Crystal  Space group  Case  Theory  Result
O₃Br  -  atomically thin sheet  GGA-PBEsol  mh* (harmonic average over directions) 1.816 m₀
WSiC2  P3m1  -0.5% biaxial strain in the (0001) plane  PET-OMat-S (machine-learned potential)  volume per atom 11.6 Å³/atom
tetragonal Sr₂RuTaO₆  P4/mmm, #123  +0.8% (001) biaxial strain  SevenNet-0 (machine-learned potential)  total energy per atom referenced to zero strain 1.600 meV/atom; average in-plane normal stress (+ tensile, − compressive) 2.407 GPa
hexagonal ScAl₂As₃  P6̄m2, #187  fixed ScAl₂P₃ cell  r²SCAN  N(E) within ~0.2 eV of EF 0.169 states/eV per atom